Simulation summary

- ordered CaSn0.5Si0.5As2 (I-4): HSEsol volume per atom 25.9 A^3/atom
- CdInSbTe (Pmn21): HSE06 calculated smallest valence-to-conduction band separation at the same k-point 0.86 eV
- orthorhombic indium tungstate: r2SCAN theoretical density 5.07 g/cm³, signed distance to the hull of all other phases (positive above) 9 meV per atom, E_coh per atom 5.86 eV per atom
- ordered ZnTe0.5Se0.5 (P-4m2): r2SCAN+rVV10 aa component of the lattice thermal conductivity tensor at 300 K (BTE with r2SCAN force constants) 13.46 W m-1 K-1, r2SCAN lattice thermal conductivity κL in the b direction at 300 K from the phonon Boltzmann equation 13.46 W m-1 K-1, lattice contribution to the c-axis thermal conductivity at 300 K from Boltzmann transport theory at the r2SCAN level 12.33 W m-1 K-1, MFP below which phonons contribute 50% of κ_lat at 300 K (r²SCAN, BTE) 145.4 nm, lattice contribution to the thermal conductivity at 300 K (directional average, single isotope per element, r2SCAN + BTE) 13.58 W m-1 K-1, r2SCAN BTE 4ph share of heat-carrying phonon scattering at T = 300 K 17.0 %
- Sr2Zr7O16 (R-3), temperature: 300: HSE06 κL along the highest-κL direction (BTE, HSE06, 300 K) 6.40 W m-1 K-1, κL,avg (300 K, isotopically pure, BTE, HSE06) 5.77 W m-1 K-1, four-phonon scattering fraction for heat-carrying phonons at 300 K (BTE, HSE06) 3.8 %, cutoff MFP giving half of the total lattice thermal conductivity at 300 K by the BTE with the HSE06 hybrid functional 36.1 nm, κL along a at 300 K (HSE06, BTE) 5.43 W m-1 K-1, κL along b at 300 K (BTE, HSE06) 5.43 W m-1 K-1
- CuSbS3 (R-3): HSE06+D3 magnetic moment 0.00 Bohr magnetons per atom
- chalcopyrite MgSnP2: r2SCAN+rVV10 modulus of rigidity 29.1 GPa, modulus of elasticity in tension 76.3 GPa
- Zr4AuIn3 (P4/mmm): r2SCAN volume per atom 21.2 A^3/atom
- NbI2Cl2 (Immm), temperature: 900, bands: hse06, carriers: holes, doping: 19: strained cells' levels (r2SCAN, without spin-orbit coupling) deformation potential constant for holes 1.1 eV
- Hf2CuAl3(10-11) surface (R-3m): r2SCAN+rVV10 surface formation energy 2.12 J/m2
- CuFeO3 (R-3): r2SCANh calculated smallest valence-to-conduction band separation at the same k-point 1.52 eV, theoretical density 5.78 g/cm³, signed distance to the hull of all other phases (positive above) 68 meV per atom
- Hg2ZnS3 (Cmc21): HSE06 calculated electronic band gap 1.29 eV